Calculated properties

HSE06 gives the point defect V_{O} in baddeleyite (ZrO2) (charge -1, spin 1/2, on the O site with 4 Zr at a mean 2.21 Å, about C1 symmetry, nucleus: O with 3 Zr at 2.05 to 2.14 Å, 5.2 Å from the atom with the most spin) an isotropic ¹⁷O hyperfine coupling a of -6.21 MHz, an axial ¹⁷O hyperfine coupling b (A∥ = a + 2b) of -0.60 MHz, a quadrupole coupling eQVzz/h of ¹⁷O of -0.78 MHz, a field-gradient asymmetry η of 0.52, a net spin on the atom (in its Voronoi cell) of 0.005 electrons and a net s spin on the atom (in its PAW sphere) of 0.001 electrons.